Mn2Ag4GaPb in R-3m by DFT-PBEsol -> density of states within about 0.2 eV of the Fermi level 0.360 states/eV per atom, spin polarisation near the Fermi level -21.40 %, largest spin moment on one atom 3.863 μB
TlGaSSe, sheet by hybrid DFT (HSE06) (remark: doubtful) -> electron affinity 4.59 eV
ZrPI, two-dimensional structure, strained +2% along both in-plane axes by DFT (LDA) (remark: doubtful) -> electron affinity 4.94 eV
PtPdSi in Pm by DFT (LDA) -> density of states within about 0.2 eV of the Fermi level 0.197 states/eV per atom
smithsonite (ZnCO3) in R-3c by GW (G0W0@PBE) -> calculated band gap 5.95 eV
Co3NiSi4 in P2_1, +1.5% (100) biaxial strain by PET-OMat-S (machine-learned potential) -> volume 11.2 Å³/atom
Nb3CN2 in P-6m2, -4.5% (0001) biaxial strain by DFT (r2SCAN) -> density of states within about 0.2 eV of the Fermi level 0.353 states/eV per atom
HgPb2Sn in Cm by DFT (r2SCAN) -> calculated band gap 0.00 eV
GeSb2STe3, two-dimensional structure, +3% in-plane uniaxial strain perpendicular to the shortest lattice vector, other dimensions fixed by DFT (r2SCAN) (remark: doubtful) -> mean electron mass 0.22 m_e
Ca3ZnSe4 in Pm-3m by mBJ -> hole mass (harmonic mean over directions) 0.322 m_e
TiSSe, two-dimensional structure, lattice parameters set to ZrSSe values by PW91 -> ionization energy 5.79 eV
In2GaP3 in Imm2, lattice parameters set to In2GaAs3 values by PET-OMat-S (machine-learned potential) -> bulk modulus 33 GPa